Within RPBE, diffusion of the Si vacancy along the (113) twin boundary in C54 TiSi2 (with a the shortest axis and c the longest) (remark: not checked against measurements) is found to have an energy of the defect at the boundary minus that of the same defect in bulk TiSi2 of -1.68 eV.